| Crystal | Symmetry | System | Theory | Remark | Mean outward relaxation of the nearest neighbours around the defect [Å] | Displacement d$_{max}$ of the most displaced host atom [Å] |
|---|---|---|---|---|---|---|
| HfNiZn$_{11}$ | P$\bar{1}$ | V$_\text{Zn}^{×}$ (next to 1 Hf, 1 Ni and 12 Zn), 26-atom simulation cell | DFT-r2SCAN | - | -0.021 | 0.183 |
| ScCu$_4$In$_3$O$_8$ | P2/m | V$_\text{Cu}^{×}$ (site 2 of 2), 32-atom simulation cell | DFT-r2SCAN | - | 0.057 | 0.098 |
| Ni$_3$Sb | Pm$\bar{3}$n | V$_\text{Ni}^{×}$, 32-atom simulation cell | DFT-r2SCAN | - | -0.017 | 0.123 |
| Y$_2$Pd$_4$GaSn$_3$ | P$\bar{4}$m2 | V$_\text{Y}^{×}$, 30-atom simulation cell | DFT-r2SCAN | - | 0.002 | 0.109 |
| Sr6PtBi2 | P-62m | neutral Sr vacancy (11-fold site), 27-atom cell | DFT-r2SCAN | - | -0.108 | 1.058 |
| TiClI$_2$ | Cmcm | V$_\text{Cl}^{×}$, 32-atom simulation cell | r²SCAN+D3(BJ) | - | 0.388 | 0.388 |
| VMnIrNi | Pmmm | Va$_\text{Ni}^{×}$, 32-atom simulation cell | DFT-r2SCAN | doubtful | -0.019 | 0.057 |
| CoIn$_8$ | P31m | V$_\text{In}^{×}$ (next to 9 In), 27-atom simulation cell | DFT-r2SCAN | - | -0.106 | 0.188 |
| La3Au8Al3 | P-1 | neutral La vacancy (8-fold site), 28-atom cell | DFT-r2SCAN | - | -0.101 | 0.396 |
| ZrGaAl$_2$ | I4/mmm | Ga$_\text{Al}^{×}$, 36-atom simulation cell | DFT-r2SCAN | - | 0.009 | 0.061 |
| SnGeSSe3 | P3m1 | neutral Se vacancy (site 1 of 6), 36-atom cell | r²SCAN+D3(BJ) | - | 0.015 | 0.638 |
| TiCo$_2$Se$_3$ | P2$_1$/m | V$_\text{Ti}^{×}$, 24-atom simulation cell | r²SCAN+rVV10 | - | -0.021 | 0.195 |
| Mo$_4$Cr | I4/m | Mo$_\text{Cr}^{×}$, 25-atom simulation cell | DFT-r2SCAN | - | 0.027 | 0.028 |
| FePt$_{12}$In$_3$ | P4/mmm | V$_\text{Pt}^{×}$ (site 1 of 5), 32-atom simulation cell | DFT-r2SCAN | - | -0.062 | 0.097 |
| Sr5Ga5Bi | P-6m2 | neutral Sr vacancy (14-fold site), 33-atom cell | DFT-r2SCAN | - | -0.130 | 0.703 |
| Sr$_2$HfPtO$_6$ | C2/m | V$_\text{O}^{×}$ (4-fold site), 30-atom simulation cell | DFT-r2SCAN | - | -0.116 | 0.328 |